## ordered Sc0.5Al0.5N [Pmmn]
PET-OMat-S (machine-learned potential) results
volume per atom: 10.1 A^3/atom